Calculated properties

Compound & Case & Functional & Remark & Result \\
\hline
amorphous InGaZnO4 with 6.9 OH per nm² & band of the symmetric Sn-C stretch of CH3 bonded to Sn (one mode per cell) at the reacting site before the step O-SnMe3* + H2O → O-SnMe2(OH)* + CH4 (earlier: SnMe4 binds at O-H and loses Me as CH4), 1.2 nm² cell & rev-vdW-DF2 & one small patch, and a learned potential made the glass & mean length of the stretching bonds 2.156 Å \\
(0001)-oriented β-Si3N4 with 6.0 NH2 and 6.0 NH surface species per nm² & band of the antisymmetric Mo-F stretch of F bonded to Mo (mixed with the motion of the slab's own bonds; 2 modes per cell) at the reacting site after the step N-H* + MoF6 → N-MoF5* + HF, computational cell 1.5 nm² in area & r²SCAN+rVV10 & other bonds also changed, which the equation doesn't show; the product may have lower forms & mean length of the stretching bonds 1.897 Å; Cartesian force constant between the bond's two atoms (along the bond) 17.3 eV/Å² \\
low-cristobalite SiO2(101) (single-silanol coverage: 4.9 nm⁻²) & band of the O-H stretch of OH bonded to Ga (one mode per cell) at the reacting site after the step Ga-O-H* + HfCl4 → Ga-O-HfCl3* + HCl (earlier: GaMe3 binds at O-H and loses Me as CH4, then H2O replaces the grafted group's Me with OH, releasing CH4 (twice)), computational cell 1.6 nm² in area & rev-vdW-DF2 & the product may have lower forms & mean length of the stretching bonds 0.971 Å \\
hydroxylated (0001) surface of α-Al2O3 at a bridging OH coverage of 15.3 nm⁻² & band of the O-H stretch of hydrogen-bonded OH bonded to two Al (one mode per cell) at the reacting site after the step O-SiMe3* + Al2Me6 → O-Al2Me5* + SiMe4 (earlier: SiMe3(NMe2) binds at O-H and loses NMe2 as HNMe2), computational cell 1.4 nm² in area & rev-vdW-DF2 & the product may have lower forms & mean length of the stretching bonds 0.979 Å \\
Ru(0001), with a quarter layer of O in hcp hollows (2×2) & band of the Ru-O stretch of O bonded to Ru and W (one mode per cell) at the reacting site after the step WF6 → WF5* + F*, computational cell 1.0 nm² in area & DFT (PBEsol) & the product may have lower forms & mean length of the stretching bonds 2.009 Å \\
otherwise H-terminated Si(110) & band of the Ge-H stretch of GeH3 bonded to Ge (one mode per cell) at the reacting site after the step Ge2H6(g) → GeH3* + GeH3* (at two bonded surface atoms (bare Si and bare Ge)), computational cell 1.3 nm² in area & DFT (PBEsol) & the product may have lower forms & mean length of the stretching bonds 1.533 Å \\
adsorbate-free monoclinic HfO2(-111) & band of the C-H stretch of CH3 bonded to N (the lower in wavenumber of 2 such; one mode per cell) at the reacting site after the step SiMe2(NMe2)2 → SiMe2(NMe2)* + NMe2*, computational cell 1.3 nm² in area & DFT (PBEsol) & the product may have lower forms & mean length of the stretching bonds 1.103 Å \\
uncovered (110) face of molybdenum & band of the symmetric C-H stretch of CH3 bonded to Al (one mode per cell) at the reacting site after the step AlHMe2 → AlMe2* + H*, computational cell 1.1 nm² in area & DFT (PBEsol) & the product may have lower forms & mean length of the stretching bonds 1.104 Å \\